[r²SCAN+rVV10] ordered Ga₀.₅Al₀.₅Sb (P4̄m2, No. 115), hydrogen on the antimony site (H_Sb), atomically ordered alloy: Bader charge of the H atom in charge state +2 = -0.80 e, Bader charge of the H atom in charge state 0 = -0.83 e, Bader charge of the H atom in charge state -2 = -0.70 e
[r²SCAN] ordered ZnSe₀.₂₅S₀.₇₅ (P4̄3m, No. 215), hydrogen on the selenium site (H_Se), atomically ordered alloy: Bader charge of the H atom in charge state +1 = -0.46 e, Bader charge of the H atom in charge state -1 = -0.45 e
[r²SCAN+rVV10] BiSbTe3 (P2/m), interstitial H, an ordered alloy: Bader charge of the H atom in charge state +1 = -0.08 e, Bader charge of the H atom in charge state -1 = -0.31 e